Computed values

formula; symmetry; theory; remark; speed of sound (shear waves, polycrystal) [km/s]; Debye temperature from elastic wave velocities [K]
Nb3VMo2Si4; Amm2, #38; PET-MAD-S 1.6 (machine-learned potential); -; 3.759; 505.6
ordered Ga0.5Al0.5P0.25Sb0.25As0.5; Pm, #6; GFN1-xTB (tight binding); -; 2.538; 295.1
ScBi3Se6; P21/m, #11; r2SCAN; -; 1.221; 134.4
SrMnRhGe2; I-4m2, #119; PBEsol; -; 2.765; 346.8
LaAuS2; C2/m, #12; PBEsol; -; 1.289; 144.3
Hf2ZrO; C2, #5; MACE-MPA-0 (machine-learned potential); -; 2.485; 319.2
Mg3Ta2TiOs6; Cmmm, #65; PET-MAD-S 1.6 (machine-learned potential); -; 2.496; 332.9
Ta6MoW4Co; Imm2, #44; EAM (force field); -; 2.268; 297.0
Ta4Os3Ru; C2, #5; PET-MAD-S 1.6 (machine-learned potential); -; 2.252; 297.5
Nb2V3Tl; Amm2; PET-OMat-S (machine-learned potential); -; 2.179; 285.8
CdMgZn4Te6; Cm; SevenNet-l3i5+D3(BJ) (machine-learned potential); -; 1.660; 178.5
AgPd5Al9; R3, #146; PET-MAD-S 1.6 (machine-learned potential); -; 3.369; 441.1
V3Pd6CuAg2; Cmmm; PET-MAD-S 1.6 (machine-learned potential); -; 2.426; 330.7
Na3CrO4; I-42m; PBEsol; -; 2.610; 356.4
Zr6ZnBiSb; P-6, #174; PET-OMAD-S (machine-learned potential); -; 2.479; 295.3
ordered FeTe0.75Se0.25S; Cm, #8; PET-OMat-S (machine-learned potential); -; 3.147; 400.7
Ba4TeSeH4; Cmmm, #65; PBEsol; -; 1.853; 211.4
HfZr3Pt4Ga2Bi2; C2; PET-OMAD-S (machine-learned potential); -; 2.238; 270.6
Ni12AlAgCu2; P-1; SevenNet-l3i5 (machine-learned potential); -; 2.663; 395.7
ordered Ag2Zn0.5Cd0.5AlTe4; C2, #5; MACE-MPA-0 (machine-learned potential); -; 1.515; 158.8
Cs4CuAg3O4; Fmm2, #42; PBEsol; -; 1.310; 148.5
Ba8CaSe3Te6; P31m, #157; PET-MAD-S 1.6 (machine-learned potential); -; 2.018; 195.3
Mg2CrFeAl2O8; Imm2; PET-OMat-S (machine-learned potential); not the ground state; 4.252; 651.5
Cr3Al4; I4/mmm; PBEsol; -; 4.547; 634.1
Sc4P2SbAsO16; Immm; SevenNet-0 (machine-learned potential); -; 4.630; 699.0
Rb2CaZn2Se3S; Cm, #8; PBEsol; -; 2.008; 222.5
Li4CuNCl2; Immm; PBEsol; -; 3.095; 412.6
Zn3Se2Te; Cc, #9; PBEsol; -; 2.212; 254.7
ordered GaP0.4As0.6; Imm2, #44; PET-OMAD-S+D3(BJ) (machine-learned potential); -; 2.859; 343.5
Ti9Zn3C2N; P-3m1; PET-MAD-S 1.6 (machine-learned potential); -; 3.473; 481.1
RbAgS3; C2/c, #15; PBEsol; -; 1.319; 149.2
Ba2CdP2; Cmc21; PBEsol; -; 2.237; 239.3